First-principles data

## bare m-HfO₂(-111) surface, surface Hf atom (bonded to 6 O, and to N of the adsorbate; 1.1 Å below the adsorbate-free surface's top heavy atom) beside intact adsorbed NF3, at a coverage of 0.76/nm²
PBEsol ΔSCF on r2SCAN+rVV10 geometries results
remark: its lab check passed, but had no case like this; its calibration, in a metal, may not carry over; at best metastable, as a reacted form is lower; less sure for a transition metal in a compound
Hf 4f7/2 core-level binding energy (CLBE, from the surface's pre-adsorption vacuum level, aligned to one measured peak): 21.48 eV